Formula  Space group  System  Theory  Remark  Result
CuCoAs4  #2  -  LDA  -  average DOS within approximately ±0.4 eV of the Fermi level 0.306 states/eV per atom
Nb3Ir  Pm-3n  -  SCAN  -  average DOS within approximately ±0.4 eV of the Fermi level 0.641 states/eV per atom
TlYbSSe  #160  -  PBEsol  -  average DOS within approximately ±0.4 eV of the Fermi level 1.315 states/eV per atom
TaNb3Bi2P2  Pmm2  -  PBEsol  -  average DOS within approximately ±0.4 eV of the Fermi level 0.453 states/eV per atom
WTaGeSi3  #8  -  LDA  -  average DOS within approximately ±0.4 eV of the Fermi level 0.247 states/eV per atom
alpha-MoSi2  -  -  LDA  -  average DOS within approximately ±0.4 eV of the Fermi level 0.124 states/eV per atom
Al2GaTiAs4  #115  -  rVV10  doubtful  average DOS within approximately ±0.4 eV of the Fermi level 0.412 states/eV per atom; spin polarization near the Fermi level 74.17 %
ReMoSSeTe2  P3m1  1 + 1 superlattice  LDA+SOC  -  average DOS within approximately ±0.4 eV of the Fermi level 0.445 states/eV per atom